First-principles data

## AuGa2Pt2 [No. 127]
r²SCAN results
calculated band gap with SOC: 0.00 eV

## Pt4Ti2Zn3 [No. 12]
r²SCAN results
calculated band gap with SOC: 0.00 eV

## AgBa4Bi3O12 [No. 229]
HSE results
calculated band gap with SOC: 0.00 eV

## Ge2La5Te [No. 140]
r²SCAN results
calculated band gap with SOC: 0.00 eV

## pyrite-type PtSb2 [No. 205]
r²SCAN results
calculated band gap with SOC: 0.00 eV
measured: band gap = 0.11 eV (single crystal, thermal gap, resistivity)

## CsCl-type SeTh
HSE results
calculated band gap with SOC: 0.00 eV
measured: SeTh (Fm-3m): band gap = 0 eV (a metal, no gap)

## CeU4CN4 [R-3m]
r²SCAN results
calculated band gap with SOC: 0.00 eV

## GeLa4Se2Te [No. 10]
HSE results
calculated band gap with SOC: 0.00 eV

## BaIrP [Cmce]
HSE results
calculated band gap with SOC: 0.00 eV

## Ta2CoB2 [Immm]
r²SCAN results
calculated band gap with SOC: 0.00 eV

## As3BiPt4Sr2 [No. 115]
HSE results
calculated band gap with SOC: 0.00 eV

## MgPd6Ta [No. 123]
r²SCAN results
calculated band gap with SOC: 0.00 eV

## Ir4Ta3Zn [No. 123]
r²SCAN results
calculated band gap with SOC: 0.00 eV

## Ag2GeTe3 [Imm2]
HSE results
calculated band gap with SOC: 0.00 eV
measured: Ag2GeTe3 (phase not stated): band gap = 0.25 eV (existence of the compound disputed)

## Ac2LiO6Pt [No. 14]
r²SCAN results
calculated band gap with SOC: 0.00 eV

## LaMg4Ir [Pmma]
r²SCAN results
calculated band gap with SOC: 0.00 eV